- non-crystalline SiO2 carrying 4.1 OH per nm² of surface, C atom (in C6H16NSi; bonded to H, N and 2 C; one of 2 alike) of reacted SiH3(NiPr2) (split into C6H16NSi (on O) and H (on Si)), adsorbed at an areal density of 0.69/nm²: PBEsol ΔSCF on r2SCAN+rVV10 geometries (remark: its lab check passed, but had no case like this; one small patch, and a learned potential made the glass; the surface is metastable, as it has a lower form; other products may be lower) C 1s binding energy (referenced to the vacuum level of the adsorbate-free surface, calibrated to one measured line) 291.55 eV